Calculated properties

Q: What does HSE give for the Cr_{Al} defect in indium aluminum arsenide (InAl3As4) (space group No. 215) (an ordered alloy)?
A: The distance from the Cr atom to its nearest neighbour, As (charge +1) is 2.45 Å, the displacement of the Cr atom from the lattice site (charge +1) is 0.01 Å, the distance from the Cr atom to its nearest neighbour, As (charge 0) is 2.49 Å, the displacement of the Cr atom from the lattice site (charge 0) is 0.03 Å, the distance from the Cr atom to its nearest neighbour, As (charge -1) is 2.52 Å and the displacement of the Cr atom from the lattice site (charge -1) is 0.00 Å.

Task: estimate the PBEsol on r2SCAN+rVV10 geometries result for a free-standing Hf0.5Zr0.5O2 slab (parent phase: tetragonal P42/nmc, orientation: (101), cation layers: 6) (indexed on a 3.6 × 3.6 × 5.2 Å cell, Hf and Zr in alternate planes, with 2 H2O taken up on each face, doped with 1 Sr for Hf and 1 O vacancy per 45 Å² cell, dopants in the second cation layer at the face with the higher vacuum level before doping) (remark: not checked against measurements; includes a lasting rearrangement of the host; sensitive to the arrangement of H).
Answer: change on doping in the vacuum-level step (face with the higher vacuum level before doping minus face with the lower vacuum level before doping) -1.39 eV